[rev-vdW-DF2] Cl-precovered Ru(0001) (5.9 Cl per nm²) with adsorbed CO, 1.02 nm² cell: closest C(ads)–Ru(surf) contact = 1.89 Å, intra-adsorbate C–O bond length = 1.16 Å